Calculations on SiSn (No. 216) with rev-vdW-DF2 yield a polycrystalline shear modulus in the Voigt-Reuss-Hill approximation of 36.65 GPa, a Young's modulus (Voigt–Reuss–Hill average) of 89.65 GPa, a second-order elastic constant C11 of 89.51 GPa, a second-order elastic constant C12 of 36.20 GPa, a second-order elastic constant C44 of 45.35 GPa and a ν (Hill average) of 0.223.
Calculations on a 2D sheet of hexagonal GaTe (1-layer) with PBE+D3(BJ) yield a formation energy of -0.25 eV atom⁻¹.
With DFT-HSE06, we obtain for the (110) surface of zinc-blende GaSb (F-43m) (4.3 Å film) an electron affinity of 3.58 eV. As measured, it has an electron affinity of 4.06 eV (single crystal, (110) face, photoelectric threshold minus gap).
Calculations on a Va_Ge⁰ center (site 2 of 2) in K₃AuGe₄ (No. 59) (32-site supercell) with DFT-r2SCAN yield an average displacement of first-nearest-neighbor atoms away from the defect site of -0.051 Å and a largest host-atom relaxation distance of 0.531 Å.